We ran r2SCAN on SrNi₂RhGa₄ (R-3m) and found that its reflectivity for light of wavelength 450 nm is 42 %, its reflectivity for light of wavelength 550 nm is 50 %, its reflectivity for light of wavelength 633 nm is 56 % and its reflectivity for light of wavelength 650 nm is 57 %.